Computed values

crystal & case & functional & remark & result \\
\hline
interfacial As-vacancy–2H complex at the Al2O3/In0.5Ga0.5As(001) interface with As termination & 1.1 Å deep in In0.5Ga0.5As, interface 1, top As-terminated In0.5Ga0.5As(001)/Al2O3 interface & HISS & one site in one model; one charge is only metastable; the same calculation in HSE06 missed its lab check & transition level above valence band of In0.5Ga0.5As (+1/0) 1.13 eV; transition level above valence band of In0.5Ga0.5As (+1/-1) 1.01 eV; transition level above valence band of In0.5Ga0.5As (0/-1) 0.89 eV \\
V_In near the interface of coherently strained In0.5Ga0.5As on InP(001) & InP side of interface 1, d = 0.8 Å, NN = 2 As + 2 P & r2SCAN meta-GGA & one site in one model; one charge is only metastable; the defect moves or rebonds away from this site; a broken-symmetry spin state; the same calculation in HSE06 missed its lab check & transition level above valence band of In0.5Ga0.5As (0/-1) 0.22 eV \\